Simulation summary

According to Boltzmann equation in r²SCAN+U, with O's mass set to 4, CoP2O6 (C2/c) (temperature: 300, mass of: O, mass: 4.0) (remark: without scattering by spins) has a b-axis κL at 300 K (r2SCAN+U, phonon BTE, one element's mass altered) of 2.07 W/(m·K) and a c-axis lattice thermal conductivity at 300 K from the Boltzmann transport equation in r2SCAN+U with the atomic mass of one element modified of 1.94 W/(m·K). At the Boltzmann equation in r²SCAN+U, with Ag's mass set to 63.5 level, 2H-silver ferrite (temperature: 300, mass of: Ag, mass: 63.5) (remark: without scattering by spins) shows a b-axis κL at 300 K (r2SCAN+U, phonon BTE, one element's mass altered) of 18.10 W/(m·K) and a c-axis lattice thermal conductivity at 300 K from the Boltzmann transport equation in r2SCAN+U with the atomic mass of one element modified of 25.91 W/(m·K). According to Boltzmann equation in r²SCAN+U, with Ga's mass set to 180.9, MnFeGaO4 (Imma) (temperature: 300, mass of: Ga, mass: 180.9) (remark: without scattering by spins) has a b-axis κL at 300 K (r2SCAN+U, phonon BTE, one element's mass altered) of 11.40 W/(m·K) and a c-axis lattice thermal conductivity at 300 K from the Boltzmann transport equation in r2SCAN+U with the atomic mass of one element modified of 12.17 W/(m·K). At the Boltzmann equation in r²SCAN+U, with O's mass set to 64 level, Bi2NiO6 (P42/mnm) (temperature: 300, mass of: O, mass: 64.0) (remark: without scattering by spins) shows a b-axis κL at 300 K (r2SCAN+U, phonon BTE, one element's mass altered) of 5.89 W/(m·K) and a c-axis lattice thermal conductivity at 300 K from the Boltzmann transport equation in r2SCAN+U with the atomic mass of one element modified of 7.55 W/(m·K). According to Boltzmann equation in r²SCAN+U, with Mg's mass set to 300, MgMnP2O7 (C2) (temperature: 300, mass of: Mg, mass: 300.0) (remark: without scattering by spins) has a b-axis κL at 300 K (r2SCAN+U, phonon BTE, one element's mass altered) of 1.20 W/(m·K) and a c-axis lattice thermal conductivity at 300 K from the Boltzmann transport equation in r2SCAN+U with the atomic mass of one element modified of 1.68 W/(m·K). According to Boltzmann equation in r²SCAN+U, with Mo's mass set to 183.8, WMoO4 (Cmmm) (temperature: 300, mass of: Mo, mass: 183.8) (remark: without scattering by spins) has a b-axis κL at 300 K (r2SCAN+U, phonon BTE, one element's mass altered) of 29.43 W/(m·K) and a c-axis lattice thermal conductivity at 300 K from the Boltzmann transport equation in r2SCAN+U with the atomic mass of one element modified of 65.59 W/(m·K). According to Boltzmann equation in r²SCAN+U, with V's mass set to 24.3, Mg2VO3 (I4/mmm) (temperature: 300, mass of: V, mass: 24.3) (remark: without scattering by spins) has a b-axis κL at 300 K (r2SCAN+U, phonon BTE, one element's mass altered) of 41.94 W/(m·K) and a c-axis lattice thermal conductivity at 300 K from the Boltzmann transport equation in r2SCAN+U with the atomic mass of one element modified of 27.68 W/(m·K). At the Boltzmann equation in r²SCAN+U, with Li's mass set to 1.5 level, Li4Mn3O8 (C2/m) (temperature: 300, mass of: Li, mass: 1.5) (remark: without scattering by spins) shows a b-axis κL at 300 K (r2SCAN+U, phonon BTE, one element's mass altered) of 14.24 W/(m·K) and a c-axis lattice thermal conductivity at 300 K from the Boltzmann transport equation in r2SCAN+U with the atomic mass of one element modified of 7.58 W/(m·K). At the Boltzmann equation in r²SCAN+U, with Ir's mass set to 55.9 level, FeIrO4 (I41md) (temperature: 300, mass of: Ir, mass: 55.9) (remark: without scattering by electrons or spins) shows a b-axis κL at 300 K (r2SCAN+U, phonon BTE, one element's mass altered) of 15.67 W/(m·K) and a c-axis lattice thermal conductivity at 300 K from the Boltzmann transport equation in r2SCAN+U with the atomic mass of one element modified of 16.22 W/(m·K). According to Boltzmann equation in r²SCAN+U, with Cu's mass set to 12, delafossite cuprous ferrite (R-3m) (temperature: 300, mass of: Cu, mass: 12.0) (remark: without scattering by spins) has a b-axis κL at 300 K (r2SCAN+U, phonon BTE, one element's mass altered) of 22.19 W/(m·K) and a c-axis lattice thermal conductivity at 300 K from the Boltzmann transport equation in r2SCAN+U with the atomic mass of one element modified of 24.42 W/(m·K). According to Boltzmann equation in r²SCAN+U, with Pb's mass set to 118.7, PbCr2TeO8 (Cmmm) (temperature: 300, mass of: Pb, mass: 118.7) (remark: without scattering by spins) has a b-axis κL at 300 K (r2SCAN+U, phonon BTE, one element's mass altered) of 19.71 W/(m·K) and a c-axis lattice thermal conductivity at 300 K from the Boltzmann transport equation in r2SCAN+U with the atomic mass of one element modified of 27.14 W/(m·K). According to Boltzmann equation in r²SCAN+U, with U's mass set to 58.7, Cr2UO6 (P-31m) (temperature: 300, grain: 20, mass of: U, mass: 58.7) (remark: without scattering by spins) has a b-axis κL at 300 K (r2SCAN+U, phonon BTE, one element's mass altered) of 31.41 W/(m·K), a c-axis lattice thermal conductivity at 300 K from the Boltzmann transport equation in r2SCAN+U with the atomic mass of one element modified of 30.07 W/(m·K) and a directionally averaged κL (300 K, 20 nm grains, r²SCAN+U phonon BTE, one element's mass modified) of 10.55 W/(m·K). At the Boltzmann equation in r²SCAN+U, with O's mass set to 27 level, cuprous chromite (CuCrO2) (R-3m) (temperature: 300, mass of: O, mass: 27.0) (remark: without scattering by spins) shows a b-axis κL at 300 K (r2SCAN+U, phonon BTE, one element's mass altered) of 54.66 W/(m·K) and a c-axis lattice thermal conductivity at 300 K from the Boltzmann transport equation in r2SCAN+U with the atomic mass of one element modified of 56.17 W/(m·K). At the Boltzmann equation in r²SCAN+U, with V's mass set to 99.4 level, Ti2V2O7 (P-1) (temperature: 300, mass of: V, mass: 99.4) (remark: without scattering by spins) shows a b-axis κL at 300 K (r2SCAN+U, phonon BTE, one element's mass altered) of 9.99 W/(m·K) and a c-axis lattice thermal conductivity at 300 K from the Boltzmann transport equation in r2SCAN+U with the atomic mass of one element modified of 9.32 W/(m·K). At the Boltzmann equation in r²SCAN+U, with Co's mass set to 24.3 level, CoMn2O4 (I41/amd) (temperature: 300, mass of: Co, mass: 24.3) (remark: without scattering by spins) shows a b-axis κL at 300 K (r2SCAN+U, phonon BTE, one element's mass altered) of 23.28 W/(m·K) and a c-axis lattice thermal conductivity at 300 K from the Boltzmann transport equation in r2SCAN+U with the atomic mass of one element modified of 14.37 W/(m·K). At the Boltzmann equation in r²SCAN+U, with Mg's mass set to 58.7 level, Cu2MgSiO5 (C2/m) (temperature: 300, mass of: Mg, mass: 58.7) (remark: without scattering by spins) shows a b-axis κL at 300 K (r2SCAN+U, phonon BTE, one element's mass altered) of 5.48 W/(m·K) and a c-axis lattice thermal conductivity at 300 K from the Boltzmann transport equation in r2SCAN+U with the atomic mass of one element modified of 9.35 W/(m·K).